Beryllium incorporated on the carbon sublattice in WC (P-6m2) was studied in r2SCAN (remark: not checked against measurements), where its solution energy of Be relative to bulk Be and diamond equals 3.86 eV.
Hf on Al's site next to a vacancy of N in wurtzite AlN (P63mc) (net spin 2 μB at charge 0 and 1 μB at charge -1) was studied in DD-r2SCAN (remark: such barriers missed their lab check, and real ones can be far lower), where its electron capture barrier from Marcus theory (initial charge state 0) equals 0.39 eV.